Within r2SCAN, potassium yttrium carbonate (KY(CO₃)₂) [C2/c, no. 15] is found to have a valence-band separation Ev1 − Ev2 of 0.39 eV. GdCsO₂ [P6₃/mmc, no. 194] was studied in r²SCAN shifted to the HSE06 gap, where its photon energy at which the direct absorption coefficient reaches 1 μm⁻¹ equals 4.41 eV, its calculated absorption onset energy minus bandgap equals 0.21 eV, its photon energy at which the direct absorption coefficient reaches 10 μm⁻¹ equals 5.42 eV, its α_direct at λ = 589 nm equals 0.00 per μm and its ideal solar conversion efficiency of a 0.5 micron thick PV cell without phonon-assisted absorption equals 0.0 %.